crystal; case; method; remark; classical nonradiative multiphonon (NMP) barrier for electron capture in charge state 0 [eV]
alpha-quartz GeO2; Ga_Ge center; DFT-HSE06; not checked against measurements; 1.25